Simulation summary

- Ta3Mn3N (I41md): r2SCAN meta-GGA volume per atom 13.7 Å3/atom
- Sr2Be2O3Te (R32): HSE06 hybrid DFT volume per atom 18.8 Å3/atom
- Fe2W2MoO12 (C2/c): r2SCAN+U surface oxygen vacancy formation energy 3.63 eV
- InAl2N3 (Cmc21): r2SCAN meta-GGA shear modulus 104 GPa, elastic modulus (E) 262 GPa
- CdAs2 (I4122), (100) surface plane, against: TiO2: r2SCAN+rVV10 ionisation potential from a semi-local functional 5.35 eV, electron affinity Eea calculated with a semilocal XC functional 4.73 eV
- ZrV17B36 (P6/mmm), (10-11) surface plane: r2SCAN meta-GGA surface energy per unit area 2.59 J/m^2
- SrPd5P3 (Cmcm): r2SCAN meta-GGA calculated E_gap 0.00 eV
- Pb2YSbO6 (R3): HSEsol calculated E_gap 4.08 eV